First-principles data

Compound; Case; Theory; Remark; Bulk-referenced electron affinity (positive polarization face) [eV]; Bulk-referenced electron affinity (negative polarization face) [eV]
freestanding (111)-oriented HfO2 thin film 6 cation layers thick, cut from the ferroelectric orthorhombic Pca2_1 phase; polar axis: c, cell: 1x2 (90 Å²), adsorbates: OH⁻ (positive face) and H⁺ (negative face), pairs per cell: 2; r2SCAN+rVV10; "not checked against measurements; sensitive to the arrangement of H; the k-mesh can miss a band edge"; 1.89; 1.52